DFT results

Task: estimate the r2SCAN+rVV10 result for Pnma Pd3B(010) on P-421m AgYTe2(100).
Answer: shortest interatomic distance across the interface 2.67 Å and interface dipole barrier -0.784 eV

Q: What does r2SCAN+rVV10 give for a film of La(0001) [P63/mmc] on AlN(0001)A [P63mc], fit 3?
A: The shortest interatomic distance across the interface is 2.40 Å and the interface dipole barrier is 0.139 eV.